First-principles data

DFT-r2SCAN predicts that CaNi4Ir (Cmmm) has a mean Bader charge (Ca) of 1.39 e, a mean Bader charge (Ni) of -0.13 e and a mean Bader charge (Ir) of -0.87 e. DFT-r2SCAN gives LaNiPdSb2 (P4/nmm) an electrons per atom (filled shells, La 5d) of 2.2, a band centre from the Fermi level (filled shells, La 5d) of -2.72 eV, an electrons per atom (filled shells, La 4f) of 0.2, a band centre from the Fermi level (filled shells, La 4f) of -1.79 eV, an electrons per atom (filled shells, Ni 3d) of 8.9 and a band centre from the Fermi level (filled shells, Ni 3d) of -2.16 eV. r2SCAN+rVV10 predicts that RhMgSr2 (R3m) has a bulk modulus of 22 GPa. DFT-r2SCAN predicts that TiZr4HfSi4 (P4/m) has a states at the Fermi level per eV per atom of its element (Hf 5d) of 1.00, a states at the Fermi level per eV per atom of its element (Zr 4d) of 0.68, a states at the Fermi level per eV per atom of its element (Ti 3d) of 0.96 and a states at the Fermi level per eV per atom of its element (Si 3p) of 0.097.